Simulation summary

At the DFT-r2SCAN level, Sr3Nb2CS4 in P6_3/mmc, no. 194 shows a V/N of 20.6 Å³ per atom. At the DFT-r2SCAN level, barium calcium palladium oxide (BaCaPd2O5) in P4/nbm, no. 125 shows a V/N of 13.5 Å³ per atom. At the DFT-r2SCAN level, scandium gallium nitride (ScGa2N3) in Cmc2_1, no. 36 shows a V/N of 12.3 Å³ per atom. At the DFT-r2SCAN level, SrRu2Sb2 in I4/mmm shows a V/N of 22.7 Å³ per atom. According to DFT-r2SCAN, tantalum germanide (Ta4Ge) in R-3m, no. 166 has a V/N of 17.5 Å³ per atom. At the DFT-r2SCAN level, platinum aluminum germanide (PtAl4Ge5) in R-3m, no. 166 shows a V/N of 20.7 Å³ per atom. At the DFT-r2SCAN level, KAl2SbO6 in C2/m shows a V/N of 12.3 Å³ per atom. According to DFT-r2SCAN, holmium iridium boride (HoIr3B) in Pm-3m, no. 221 has a V/N of 14.7 Å³ per atom. According to r²SCAN+rVV10, IrAsS3 in Pnma, no. 62 has a V/N of 18.5 Å³ per atom. At the DFT-r2SCAN level, barium molybdenum silver phosphide (BaMoAgP3) in P2, no. 3 shows a V/N of 21.3 Å³ per atom. At the DFT-r2SCAN level, Ti8C3N2 in C2/m, no. 12 shows a V/N of 12.0 Å³ per atom. According to DFT-r2SCAN, AuBO2 in P2_1, no. 4 has a V/N of 12.5 Å³ per atom. At the r²SCAN+U level, nickel iron gallium oxide (Ni2Fe3GaO8) in R3m, no. 160 shows a V/N of 10.6 Å³ per atom. According to DFT-HSE06, thorium vanadium oxide (ThVO4) in P2_1/c, no. 14 has a V/N of 13.0 Å³ per atom. At the DFT-r2SCAN level, NbCrCo2 in Cmcm shows a V/N of 13.2 Å³ per atom. According to DFT-r2SCAN, Cs2ZnSn in Cmcm has a V/N of 44.1 Å³ per atom.